Task: estimate the SCAN+rVV10 result for Hf4GeSi [I422] (remark: doubtful: it includes the strain energy of another functional's geometry).
Answer: formation enthalpy -0.74 eV atom⁻¹

Q: What does LDA give for CsRbO6 [Cmmm] (remark: doubtful: it includes the strain energy of another functional's geometry)?
A: The formation enthalpy is -0.94 eV atom⁻¹.

Q: What does r2SCAN+rVV10 give for CoKTe2 [R3m]?
A: The formation enthalpy is -0.49 eV atom⁻¹.

Task: estimate the PET-MAD-S 1.6 (machine-learned potential) result for ZnCd4MgS6 [P3m1].
Answer: formation enthalpy -0.99 eV atom⁻¹

Q: What does rev-vdW-DF2 give for GaTlCl6 [R-3] (remark: doubtful: it includes the strain energy of another functional's geometry)?
A: The formation enthalpy is -0.94 eV atom⁻¹.

Task: estimate the r²SCAN result for PdIrSc2 [P4/mmm].
Answer: formation enthalpy -1.04 eV atom⁻¹

Task: estimate the HSE result for LaTaSbO [P4/nmm].
Answer: formation enthalpy -1.79 eV atom⁻¹

Task: estimate the LDA result for SnGeSi4 [P3m1].
Answer: formation enthalpy 0.09 eV atom⁻¹

Q: What does TM give for ScTiRh4Ge4 [Cmmm] (remark: doubtful: it includes the strain energy of another functional's geometry)?
A: The formation enthalpy is -0.65 eV atom⁻¹.

Task: estimate the TM result for AlMgZr8 [P4/m].
Answer: formation enthalpy -0.08 eV atom⁻¹

Task: estimate the HSE result for RuCu4Al3 [P3m1] (remark: doubtful: it includes the strain energy of another functional's geometry).
Answer: formation enthalpy -0.03 eV atom⁻¹

Task: estimate the r²SCAN result for CdMg3O2S2 [C2].
Answer: formation enthalpy -1.88 eV atom⁻¹

Q: What does PET-OMat-S (machine-learned potential) give for Au3In [I4/mmm]?
A: The formation enthalpy is -0.13 eV atom⁻¹.

Task: estimate the PET-OMat-S (machine-learned potential) result for Ga2NiV [P4/mmm].
Answer: formation enthalpy -0.27 eV atom⁻¹

Task: estimate the GGA-PBEsol result for In5As2P3 [R3m].
Answer: formation enthalpy -0.19 eV atom⁻¹

Q: What does MS2 give for CaLi2I4 [C2/m] (remark: doubtful: it includes the strain energy of another functional's geometry)?
A: The formation enthalpy is -1.57 eV atom⁻¹.

Q: What does SCAN give for MoW2TaN4 [Pmm2]?
A: The formation enthalpy is -0.49 eV atom⁻¹.

Q: What does GGA-PBEsol give for InFrTe2 [P6_3/mmc]?
A: The formation enthalpy is -0.54 eV atom⁻¹.

Task: estimate the GGA-PBEsol result for PtNiO3 [R-3].
Answer: formation enthalpy -0.64 eV atom⁻¹

Q: What does r²SCAN give for Zr4Nb2B3C [C2]?
A: The formation enthalpy is -0.50 eV atom⁻¹.

Q: What does SCAN give for ZnGa2SnAs4 [I-42m] (remark: doubtful: it includes the strain energy of another functional's geometry)?
A: The formation enthalpy is -0.29 eV atom⁻¹.

Task: estimate the HSE result for In4P3As [P3m1] (remark: doubtful: it includes the strain energy of another functional's geometry).
Answer: formation enthalpy -0.33 eV atom⁻¹

Q: What does PET-OMat-S+D3(BJ) (machine-learned potential) give for Zn2Cd4STe5 [P3m1]?
A: The formation enthalpy is -0.36 eV atom⁻¹.

Q: What does HSE give for Ga3AlN2P2 [P3m1]?
A: The formation enthalpy is -0.38 eV atom⁻¹.

Q: What does HSE give for InTi4O2S [P-6m2] (remark: doubtful: it includes the strain energy of another functional's geometry)?
A: The formation enthalpy is -1.57 eV atom⁻¹.

Q: What does vdW-DF2 give for pentacopper silicide [Cmmm]?
A: The formation enthalpy is 0.10 eV atom⁻¹.

Task: estimate the mBEEF result for RuPt2AuAl2 [P-4m2].
Answer: formation enthalpy -0.35 eV atom⁻¹

Task: estimate the SCAN result for CuAg [P6_3/mmc].
Answer: formation enthalpy 0.36 eV atom⁻¹

Task: estimate the r²SCAN result for CuCa2O2F2 [I4/mmm].
Answer: formation enthalpy -2.84 eV atom⁻¹

Task: estimate the PET-OMat-S (machine-learned potential) result for Co2ZrHfAs2 [P-4m2].
Answer: formation enthalpy -0.85 eV atom⁻¹

Task: estimate the HSE result for TiZrZnMgN4 [P2/m].
Answer: formation enthalpy -1.16 eV atom⁻¹

Q: What does HSE give for NbTi3N4 [Pmmm] (remark: doubtful: it includes the strain energy of another functional's geometry)?
A: The formation enthalpy is -1.64 eV atom⁻¹.